Computed values

- HgMgTe2 (I-42d): DFT (PBEsol) energy of formation -0.5 eV/atom
- Mg2TeH2 (I4/mmm): DFT (PBEsol) energy of formation -0.4 eV/atom
- WPbCa2O6 (C2/m): r2SCAN meta-GGA energy of formation -2.5 eV/atom
- SrIrCoB2 (I-4m2): MACE-MPA-0 (machine-learned potential) energy of formation -0.4 eV/atom
- AlPdPt2 (P4/mbm): DFT (PBEsol) energy of formation -0.7 eV/atom
- AlCrH6 (R-3): r2SCAN meta-GGA energy of formation 0.0 eV/atom
- YNi2Zn3 (P6/mmm): DFT-LDA energy of formation -0.4 eV/atom
- Ag4SrP2 (R-3m): DFT (PBEsol) energy of formation -0.3 eV/atom